We ran r2SCAN+U on NiY2SrO5 [Immm, no. 71] and found that its ΔEf is -3.1 eV/atom.

We ran r2SCAN on UGd2O6 [P-3m1, no. 164] and found that its ΔEf is -3.7 eV/atom.

When GaSiO5B [P-1, no. 2] is calculated with r2SCAN, the ΔEf is -2.5 eV/atom.

We ran r2SCAN on WIn2SrTe6 [P-1, no. 2] and found that its ΔEf is -0.6 eV/atom.